compound; space group; system; functional; remark; result
electron-impact ion-pair formation from gas-phase ZrCl3(NiPr2) yielding ZrCl3⁻ and rearranged NiPr2⁺; -; -; ωB97M-V//ωB97X-D3(BJ); "not checked against measurements; a ground state's spin is unsure"; thermochemical threshold E_th(0 K) 7.12 eV
bilayer of GaSe-type GaInS2 (S-Ga-In-S from the bottom) on SnS2 in AbC BccB stacking; -; stacking listed bottom to top, anions in uppercase, layers strained to a common in-plane lattice constant; LDA; not checked against measurements; "vacuum-aligned VBM (upper-side vacuum) -6.653 eV; conduction band minimum relative to the top vacuum level -5.798 eV"
a C vacancy near the interface of Al2O3 on 4H-SiC(0001); -; 5.9 Å into the 4H-SiC from interface 2, the C face, (000-1), of 4H-SiC against Al2O3, at a site bonded to 4 Si, Fermi level at the VBM of 4H-SiC, against graphite; HISS; "one site in one model; not checked against measurements"; "E^f (q = +2) 1.36 eV; E^f (q = +1) 3.28 eV; E^f (q = 0) 5.34 eV; E^f (q = -1) 8.61 eV; E^f (q = -2) 11.81 eV"
cubic diamond (C); -; substitutional Mg complexed with H at an interstitial site (Mg_C–H_i), most favourable atomic arrangement for each defect charge; HSE; -; "(0/-1) charge transition level above the VBM at -1.5% hydrostatic volume change 2.049 eV; (0/-1) charge transition level above the VBM at +1.5% hydrostatic volume change 2.031 eV; defect level (0/-1) above E_v with -2% biaxial strain in the (001) plane, in the energetically preferred orientation 1.990 eV; defect level (0/-1) above E_v with +2% biaxial strain in the (001) plane, in the energetically preferred orientation 1.830 eV; ε(0/-1) − E_VBM for the lowest-energy orientation under [110] uniaxial stress at -1% strain 1.971 eV; ε(0/-1) − E_VBM for the lowest-energy orientation under [110] uniaxial stress at +1% strain 1.960 eV"
Ni(CH3N(CH3)CH2CHN(CH3)CH3)Cl2 adsorbed on Al-terminated NiAl(100); -; -; rev-vdW-DF2; "this method missed its lab check; some starts fell apart, so it may be short-lived"; formation energy (reference states: Ni(s), CH4(g), NH3(g), HCl(g), H2(g)) 0.06 eV
a shorted capacitor of polar (Pca21) HfO2 (001) between Mo(110) electrodes; -; 8 cation planes thick, bcc Mo strained to fit the film, abrupt single-domain model, polarization counted from cubic fluorite, with 1/2 O added for each outermost cation at its top interface, polarized toward the top interface; r2SCAN+rVV10; "not checked against measurements; includes any change in the interface's reconstruction"; relative formation energy ΔE_f (stoichiometric interface as zero, O2 reservoir at 0 K, uncorrected) -4.38 eV per O added
Si-doped layered hexagonal Al0.75Sc0.25N with charge-compensating cation vacancies (Si on 6.25%, vacancies on 2.08% of cation sites), layers held flat; -; ε_xx = ε_yy = +3% referred to the wurtzite phase's (0001) plane, one SQS realization, Al32Sc12Si3N48; LDA; not checked against measurements; "cell parameter a 3.290 angstrom; unit-cell parameter c 4.287 angstrom"
bare Si(100) with asymmetric dimers in a p(2×2) arrangement; -; "reaction SiCl3* → SiCl2* + Cl* (further dissociation; following Si2Cl6 → SiCl3* + SiCl3*; the grafted Si is bonded to one Si of the surface; SiCl3 = trichlorosilyl), 1.18 nm² surface cell"; r2SCAN+rVV10; "not checked against measurements; the path was followed in a higher electronic state"; "E_a 0.81 eV; reverse reaction barrier 1.28 eV"
monoclinic (P21/c) HfO2 with Sr on 6.25% of the cation sites and Ta on 12.5% of the cation sites; -; stress-free, one quasi-random Hf26Ta4Sr2O64 cell; r2SCAN+rVV10; -; "effective number of nearest neighbors of O 3.3; average first-shell bond length of O 2.118 angstrom"
AlN; -; Zn substitutional on Al complexed with an Al vacancy (Zn_Al–V_Al), charge 0, spin 1, about Cs symmetry, nucleus: Al with 4 N at 1.87 to 1.88 Å, 5.11 Å from the atom with the most spin, mean of 2 alike; HSE; "the ground state is unsure; may be spin-contaminated; the isotropic part lacks core polarization"; "principal ²⁷Al hyperfine coupling of smallest magnitude -13.2 MHz; intermediate-magnitude principal value of the ²⁷Al hyperfine tensor -14.8 MHz; largest-magnitude principal value of the ²⁷Al hyperfine tensor -15.6 MHz"
HfZrO4; Pc; Sc on Hf's site next to Si on Hf's site, polar orthorhombic phase, Hf and Zr in alternate (001) planes, charge 0, spin 1/2, about C1 symmetry, nucleus: Sc with 7 O at 2.04 to 2.80 Å, part of the defect, 2.8 Å from the atom with the most spin; DD-PBE0 on HSE06 geometries; a lower, rearranged state exists; atomic spin population (Voronoi partitioning) -0.001 electrons
V_O filled by one H in amorphous Sn-Zn-O, Sn:Zn = 1:1; -; two H–Zn bonds (1.59 Å, 1.74 Å), first O neighbour of H at 2.44 Å, defect in the 0 charge state; r²SCAN; a learned potential made the glass; Bader atomic charge of H -0.39 e